Simulation summary

[DFT (PBEsol)] Li4Rh2MgPb [R3m, No. 160]: density = 6.320 g/cm³, mean distance to the nearest neighbour = 2.677 Å, lattice constant a = 4.429 Å, lattice constant c = 21.58 Å, mean distance from the Mg site to its 8 nearest neighbours = 2.695 Å